We ran PBEsol (partly with r2SCAN force constants) + T-matrix and Boltzmann transport on a substitutional scandium impurity at the aluminum site (ScAl) in α-alumina [R-3c] (N_defect = 1E+20 cm-3, zero defect charge) (remark: the same calculation in r2SCAN missed its lab check) and found that its avg. phonon-defect scattering rate (ΔIFC only, f = 2 THz) is 0.16 ns⁻¹, its avg. phonon-defect scattering rate (ΔIFC only, f = 3 THz) is 0.88 ns⁻¹, its avg. phonon-defect scattering rate (ΔIFC only, f = 4 THz) is 3.2 ns⁻¹, its avg. phonon-defect scattering rate (ΔIFC only, f = 6 THz) is 38 ns⁻¹, its avg. phonon-defect scattering rate (ΔIFC only, f = 8 THz) is 75 ns⁻¹ and its avg. phonon-defect scattering rate (ΔIFC only, f = 12 THz) is 66 ns⁻¹. We ran RPBE on rescaled r2SCAN geometries on the bound H–vacancy pair, with the vacancy on the N site, in zirconium nitride [Fm-3m] (H coordinated by 6 Zr, vacancy formation energy included, H referenced to H2 gas and removed N to elemental N) (remark: not checked against measurements) and found that its solution energy without ZPE correction is 2.29 eV and its ZPE-corrected solution energy (ZPE from r2SCAN) is 2.30 eV. We ran ωB97M-V//ωB97X-D3(BJ) on the dissociative attachment process e + LaOF → O + LaF⁻ in the gas phase (remark: not checked against measurements) and found that its thermochemical onset at 0 K is 6.62 eV. We ran B2GP-PLYP-D3(BJ)//ωB97X-D3(BJ) on the gas-phase ion-pair formation e⁻ + ReO(OMe) → Re(OMe)⁺ + O⁻ + e⁻ (remark: not checked against measurements) and found that its thermochemical onset at 0 K is 13.14 eV.